Within r²SCAN, ScTi2AlC (space group P4/mmm, no. 123) is found to have a real part of the relative permittivity at 633 nm of 12 and an ε_2 at 633 nm of 23.
Within HSE06, K6PuO6 (space group R-3) is found to have a calculated direct band gap of 2.77 eV.